First-principles data

We ran r2SCAN on HSE06 geometries on a S_O-Ge_Si pair in α-quartz SiO₂ [#154] (charge -1, spin 1/2, about C1 symmetry, nucleus: O with 2 Si at 1.60 to 1.62 Å, 4.24 Å from the atom with the most spin) (remark: a lower, rearranged state exists; in a test radical the isotropic part was over 25% off the all-electron value) and found that its ¹⁷O Fermi contact term is -7.92 MHz and its ¹⁷O anisotropic HFCC A_aniso (A∥ = A_iso + 2A_aniso) is -1.26 MHz.

When one impact of a neutral 5 eV H atom on rearranged form of amorphous Si3N4 with F and NH (incident along the normal, on a line that passes 1.77 Å from H 0.7 Å above the top and 1.30 Å from N at the top, slab at 0 K, depths below the host's highest atom, negative above it) is calculated with r2SCAN molecular dynamics (remark: one trajectory, not a mean; a learned potential made the glass), the distance between the projectile and the closest atom at time 0.3 fs is 2.83 Å, the distance between the projectile and the closest atom at time 2.3 fs is 2.37 Å, the distance between the projectile and the closest atom at time 4.4 fs is 2.01 Å, the distance between the projectile and the closest atom at time 6.4 fs is 1.63 Å, the distance between the projectile and the closest atom at time 8.7 fs is 1.41 Å and the distance between the projectile and the closest atom at time 11.4 fs is 1.31 Å.

We ran r2SCAN + one-dimensional multiphonon theory with HSE06 coupling on Mn_Al in 2H-AlN (spin state with total moment 4 μB for defect charge 0 and 5 μB for defect charge -1) (remark: from an extrapolated curve; other routes probably dominate; such values missed their lab check badly, and real capture can be far faster) and found that its hole capture cross section by direct multiphonon emission at 300 K for the defect in charge state -1 is 1.3e-17 cm².

We ran r2SCAN ΔSCF on r2SCAN+rVV10 geometries on a Cl atom (in AlCl2; bonded to Al, and to Hf of the surface; accepting an H bond from O) of the adsorbed product of the step O-H* + AlCl3 → O-AlCl2* + HCl on OH-terminated m-HfO₂(001) (7.6 bridging OH nm⁻²) (adsorption density 0.95 nm⁻²) (remark: not checked against measurements; the product may have lower forms) and found that its Cl 2p3/2 binding energy shift relative to Cl bonded to Al in gas-phase AlCl₃ is -2.65 eV, its initial-state contribution to the Cl 2p3/2 core-level shift relative to Cl bonded to Al in gas-phase AlCl₃ is -1.11 eV and its final-state relaxation contribution to the Cl 2p3/2 chemical shift from chlorine bonded to aluminum in the free AlCl₃ molecule is -1.54 eV.

We ran HSE06 on r2SCAN+rVV10 geometries on Ti:HfO₂ in the non-polar Pbcn phase, 12.5% Ti on cation sites (on a (111) polar-phase template at +2% epitaxial strain, in its own energetically favored orientation, one Hf₂₈Ti₄O₆₄ quasirandom configuration) (remark: not checked against measurements) and found that its calculated electronic band gap (counting any defect levels) is 5.02 eV.

When Sn(NMe2)4 adsorbed on fluorinated anatase TiO2(101), with 5.2 terminal F and 5.2 bridging F per nm² (coverage 0.86 per nm², reacted: its Sn on 2 F, rearranged, and in the adsorbate 1 Sn-N bond opened and 1 N-N bond formed) is calculated with r2SCAN+rVV10 (remark: not checked against measurements; electrons probably enter the slab's conduction band, so it's sensitive to the cell and method; other products may be lower), the reactive adsorption energy relative to the gas-phase molecule (negative = exothermic) is -1.36 eV.

When the CH₃C(CH₂)CH₃* → CH₃C(CH₂)CH₂* + H* step on a θ-CuAl₂(101) slab with mixed Al/Cu termination is calculated with rev-vdW-DF2, the carbon-hydrogen distance in the activated complex (bond being broken) is 1.81 Å, the TS imaginary mode frequency with a frozen slab (absolute value) is 348 cm-1, the transition-state net Bader charge of the adsorbate is -0.61 e and the ΔZPE‡ (forward) is -0.18 eV.

We ran r2SCAN on HSE06 geometries on C on B's site next to Mg on B's site in BN [F-43m] (charge +1, spin 1/2, about Cs symmetry) and found that its N↑ − N↓ summed over all B atoms is -0.02 electrons, its N↑ − N↓ summed over all C atoms is 0.00 electrons, its N↑ − N↓ summed over all Mg atoms is 0.02 electrons and its N↑ − N↓ summed over all N atoms is 1.00 electrons.

We ran LDA on a bilayer of ZrSSe (S-Zr-Se from the bottom) in AbC CaB stacking (sites labeled bottom to top, uppercase for anions and lowercase for cations) (remark: not checked against measurements) and found that its E − E(AbC AbC) is 79.83 meV per unit cell, its spacing of the atomic planes bounding the van der Waals gap is 3.384 Å and its ΔV (top vacuum − bottom vacuum) is -179.4 mV.

We ran DD-PBE0 on Cl_O in amorphous Ga-Zn oxide (Ga:Zn = 5:1) (site: O, original bonds: O–Ga 1.81 Å, O–Ga 1.92 Å, O–Zn 2.02 Å) (remark: a learned potential made the glass; not checked against measurements; one site in one model) and found that its O vacancy filling energy relative to ½Cl₂ (q = 0 empty, q = +1 filled, E_F at the CBM, negative if exothermic) is -0.18 eV and its O vacancy filling energy relative to ½Cl₂ (q = +2 empty, q = +1 filled, E_F at the CBM, negative if exothermic) is -2.67 eV.

We ran HSE06 ΔSCF on an O atom (bonded to 2 Si at 1.60 to 1.62 Å with an angle of 161°; 4.1 Å from the defect's centre; 1.9 Å into the amorphous SiO2 from the interface) at a Si dangling bond (backed by three Si, a centre of the Pb family) (charge 0; spin moment 1 μB; 1.1 Å into the Si from the interface) in a stack of atomistic model 2 of SiO₂ on the (111) surface of silicon (remark: atoms' shifts narrowly missed their lab check; one small model of the interface; the mean of any spin-split line) and found that its O 1s chemical shift from the average binding energy in the bulk-like region of the amorphous SiO₂ in the absence of the defect is -0.47 eV.

We ran ωB97X-D3(BJ) on gaseous Nb(O)H(OiPr)2⁺ (doublet, rearranged, cation of: hydridodiisopropoxooxoniobium) and found that its Hirshfeld charge q(Nb) is 1.03 e and its Nb Hirshfeld spin population is 0.97.